{"formula": "Sr5Ca2", "sg": "C2/m", "xc": "r²SCAN", "D(E) averaged from about 0.4 eV below to about 0.4 eV above EF [states/eV per atom]": 1.173}
{"formula": "CaCuIn2", "sg": "Cmcm", "xc": "HSE06", "D(E) averaged from about 0.2 eV below to about 0.2 eV above EF [states/eV per atom]": 0.263}
{"formula": "MgCu2SiSe4", "sg": "I-42m", "case": "Ge substituting for Si, 1 in 4", "xc": "PBEsol", "calculated widest gap in the density of states around EF [eV]": 0.532, "calculated electronic gap between occupied and empty levels [eV]": 0.532}
{"formula": "orthorhombic La2Pd3AgP4", "sg": "C222, orthorhombic", "case": "Pt incorporated on the Pd sublattice (4-fold site), 1 of 9 replaced", "xc": "PET-OMat-S (machine-learned potential)", "substitution energy E_sub [eV]": 0.1}
{"formula": "(110) tetragonal TiVMoCo surface", "sg": "P4mm, tetragonal", "case": "thickness t = 4.3 Å", "xc": "LDA", "work function φ [eV]": 4.7}
{"formula": "AgSO4", "sg": "I-4", "case": "(100) surface, 8.8 Å film", "xc": "MACE-MPA-0 (machine-learned potential)", "surface formation energy [J m-2]": 0.1}
{"formula": "tetragonal Ta6CrRu", "sg": "I4/mmm, tetragonal", "case": "Fe incorporated on the Ru sublattice, 1 of 4 replaced", "xc": "mBEEF", "D(E) averaged from about 0.4 eV below to about 0.4 eV above EF [states/eV per atom]": 0.721}
{"formula": "rhombohedral GaAl4P4As", "sg": "R3m, rhombohedral", "case": "neutral antisite Ga on the As sublattice, supercell of 70 atoms", "xc": "PBEsol", "remark": "doubtful", "net magnetic moment of the simulation cell (spin only) [μ_B]": 0.213, "highest spin moment of any atom [μ_B]": 0.022}
{"formula": "(101) tetragonal SnGe4 surface", "sg": "I41/a, tetragonal", "case": "slab thickness 9.9 Å, H-passivated", "xc": "r²SCAN", "centre-to-centre vertical distance between the film's highest and lowest atoms other than hydrogen [Å]": 9.246, "minimum pair distance r_min (H atoms omitted) [Å]": 2.435}
{"formula": "orthorhombic MoSeTe", "sg": "Imm2, orthorhombic", "xc": "LDA", "calculated VBM–CBM gap [eV]": 0.7}
{"formula": "Pb4SeTe3", "sg": "P-1", "xc": "GFN1-xTB (tight binding)", "mean atomic volume [A^3/atom]": 29}
{"formula": "(11-20) rhombohedral In4PSb3 surface", "sg": "R3m, rhombohedral", "case": "thickness t = 11.2 Å", "xc": "rev-vdW-DF2", "remark": "doubtful: it includes the strain energy of another functional's geometry", "surface formation energy [J m-2]": 0.4}
{"formula": "orthorhombic Y3AlN", "sg": "Cmcm, orthorhombic", "xc": "r²SCAN", "enthalpy of formation [eV/atom]": -1.0}
{"formula": "rhombohedral Nb2CrMo3", "sg": "R-3m, rhombohedral", "xc": "PET-OMat-S (machine-learned potential)", "shear modulus (VRH average) [GPa]": 42.59, "VRH-averaged elastic modulus E [GPa]": 119.6, "ω_max(Γ) of the simulation cell [cm^-1]": 342.6, "mixing energy relative to NbCr2 and NbMo2 in the Fd-3m structure [meV atom⁻¹]": 3.259, "VRH Poisson's ratio": 0.404, "vL (polycrystal) [km s⁻¹]": 5.480}
{"formula": "(100) monoclinic Cd2ZnTe3 surface", "sg": "C2, monoclinic", "case": "thickness t = 13.5 Å", "xc": "bond-order (force field)", "surface formation energy [J m-2]": 0.6}
{"formula": "orthorhombic FeCo3Ni12", "sg": "Amm2, orthorhombic", "xc": "r²SCAN", "D(E) averaged from about 0.4 eV below to about 0.4 eV above EF [states/eV per atom]": 0.937, "spin polarization around the Fermi energy [%]": -72.17, "highest spin moment of any atom [μ_B]": 3.176, "mixing energy relative to CoNi3 and FeNi3 in the I4/mmm structure [meV atom⁻¹]": 1.185}